Calculated properties

crystal	method	magnetization M [Bohr magnetons per atom]
B1 HoSb	DFT (r2SCAN)	2.0